Compound & Space group & System & Functional & Calculated bandgap [eV] \\
\hline
LaAu$_{2}$Li$_{2}$ & I4/mmm & - & HSE06 hybrid DFT & 0.00 \\
Al3InS4F4 & P3m1 & - & HSE06+D3 & 4.68 \\
Al$_{3}$AuO$_{6}$ & P$\bar{1}$ & pressure: 4 GPa & DFT (PBEsol) & 1.72 \\
Hg$_{3}$Zn$_{2}$S$_{5}$ & Cm & constrained to the Hg$_{3}$Zn$_{2}$Se$_{5}$ lattice & HSE06 hybrid DFT & 0.95 \\
ScAl$_{3}$N$_{4}$ & P$\bar{4}$3m & - & AM05 & 3.18 \\
GeSiO$_{4}$ & I4$_{1}$md & +1.5% isotropic strain within the (001) plane & QSGW & 7.00 \\
In$_{3}$GaP$_{3}$Sb & Cm & under uniaxial strain of +3% in the [010] direction & r2SCAN0 & 1.19 \\
KAt & P6$_{3}$/mmc & - & DSH & 5.72 \\
AgSnGe$_{2}$Te$_{4}$ & P2/m & uniaxial ε_[010] = +1.5%, ε$_{⊥}$ = 0 & DFT (PBEsol) & 0.00 \\
GaAl3P2Sb2 & Cm & +3% biaxial strain in the (001) plane, other dimensions held & DD-r2SCANH & 0.95 \\
SrIr2Si2 & I4/mmm & +1.5% uniaxial strain along [100] & HSE06 hybrid DFT & 0.00 \\
Pd$_{2}$Cu$_{5}$ & C2/c & - & DFT (PBEsol) & 0.00 \\
Magnéli phase Ti$_{9}$O$_{17}$ & - & - & DFT (PBEsol) & 0.00 \\
CdHg2Zn2Te5 & R3m & - & HSE06 hybrid DFT & 0.86 \\
C28H12F4N4O2S2 & P-1 & at 2 GPa & HSE06+D3(BJ) & 0.76 \\
PtVGeSi & P4mm & - & HSE06 hybrid DFT & 0.00 \\